First-principles data

Crystal & Case & Theory & Remark & Result \\
\hline
reaction Al(CH3CH(CH2)CH3)2(Me-amd)* → Al(CH3CH(CH2)CH3)(Me-amd)* + CH3CH(CH2)CH3* on Al/Cu-terminated θ-CuAl2(101) & Me-amd: N,N'-dimethylacetamidinate & optB88-vdW//rev-vdW-DF2 & the same calculation in rev-vdW-DF2 missed its lab check & activation barrier relative to the adsorbed reactant 0.39 eV; E$_{TS}$ − E(gas-phase reactant) -1.34 eV \\
the reaction CH3CH2CH2CH2* → CH3CH2CHCH2* + H* on Rh(100) & - & rev-vdW-DF2 & this method missed its lab check & activation barrier relative to the adsorbed reactant 0.15 eV \\
elementary step SiH$_{3}$N(CH$_{3}$)$_{2}$* ⟶ N(CH$_{3}$)$_{2}$* + SiH$_{3}$* on NiSi$_{2}$(111) (Si termination) precovered with 5.2 CH$_{2}$CHCH$_{2}$/nm² & surface cell area 1.15 nm² & RPBE//rev-vdW-DF2 & the surface itself rearranges; the layer has a lower arrangement that the search missed; the barrier may be too high, as the path starts above the reactants' lowest state; the search may have missed a lower arrangement of the layer; the path may rise further; only an estimate, as no saddle converged; the reactant is unbound in this method, so this means little & activation barrier relative to the adsorbed reactant 3.56 eV \\
*CH$_{2}$CH → *C$_{2}$H$_{2}$ + *H on the Al/Ru-terminated RuAl(110) facet & - & optB88-vdW//rev-vdW-DF2 & the same calculation in rev-vdW-DF2 missed its lab check; the saddle is mainly another motion than the bond's breaking & activation barrier relative to the adsorbed reactant 0.47 eV \\
surface reaction Al(N(CH$_{3}$)$_{2}$)2Cl(ads) → Al(N(CH$_{3}$)$_{2}$)2(ads) + Cl(ads) on NiAl(100) with Al termination & - & RPBE//rev-vdW-DF2 & - & activation barrier relative to the adsorbed reactant 0.44 eV; E$_{TS}$ − E(gas-phase reactant) -1.54 eV \\
the reaction Mo(HBr)(NH2)Br* → Mo(NH2)Br* + HBr* on Mo/N-terminated β-Mo2N(001) & - & RPBE//rev-vdW-DF2 & - & activation barrier relative to the adsorbed reactant 0.14 eV \\
SiH$_{3}$Cl* → SiH$_{2}$Cl* + H* step on IrSi(011) with Si termination, axes b < a < c, and 10.2 F per nm² preadsorbed & surface cell area 1.57 nm² & rev-vdW-DF2 & this method missed its lab check on clean surfaces' barriers; the surface itself rearranges; the layer rearranges into a lower form than its reference; an adsorbed state may be short-lived; it may split as it lands; the layer has a lower arrangement that the search missed; the saddle has no imaginary mode on a rigid slab; counts from the reactant's rearranged layer; the top may be too high, as its layer is in a higher form than the reactant's; the search may have missed a lower arrangement of the layer; may include a further rebuilding of the surface; DFT didn't follow the whole path & activation barrier relative to the adsorbed reactant 0.25 eV \\
reaction Zn(Me-amd)(C$_{2}$H$_{5}$)* → Zn(Me-amd)* + C$_{2}$H$_{5}$* on Ni(111) & Me-amd: N,N'-dimethylacetamidinate & r2SCAN+rVV10//rev-vdW-DF2 & the same calculation in rev-vdW-DF2 missed its lab check; only an estimate, as no saddle converged & activation barrier relative to the adsorbed reactant 0.63 eV; E$_{TS}$ − E(gas-phase reactant) -2.26 eV \\
decomposition of *(CH3)2NNH2 to *N(CH3)2 and *NH2 on CH2CHCH2-modified Ru(0001) (CH2CHCH2 coverage 2.9 nm⁻²) & lateral cell area: 1.02 nm² & RPBE//rev-vdW-DF2 & the reactant is unbound in this method, so this means little & activation barrier relative to the adsorbed reactant 0.54 eV \\
*Hf(NH$_{3}$)Br$_{2}$ → *Hf(NH$_{2}$)Br$_{2}$ + *H on the Hf/N-terminated HfN(100) facet & - & optB88-vdW//rev-vdW-DF2 & the same calculation in rev-vdW-DF2 missed its lab check; the barrier may be too low, as DFT didn't follow the whole path & activation barrier relative to the adsorbed reactant 0.63 eV \\
the reaction SiF2N(CH3)2* → SiFN(CH3)2* + F* on Si-terminated ZrSi2(021) (axes c < a < b) & - & r2SCAN+rVV10//rev-vdW-DF2 & the same calculation in rev-vdW-DF2 missed its lab check & activation barrier relative to the adsorbed reactant 1.32 eV \\
dissociation of adsorbed HCOOH into adsorbed HCOO and H on N(CH$_{3}$)$_{2}$-precovered Mo(110) (2.7 N(CH$_{3}$)$_{2}$ per nm²) & surface cell area 1.12 nm² & r2SCAN+rVV10//rev-vdW-DF2 & the same calculation in rev-vdW-DF2 missed its lab check on clean surfaces' barriers & activation barrier relative to the adsorbed reactant 0.36 eV; reverse activation energy relative to the separately adsorbed products 1.88 eV; coverage-induced shift of the transition-state energy from its clean-surface value, both relative to the gas phase -0.15 eV \\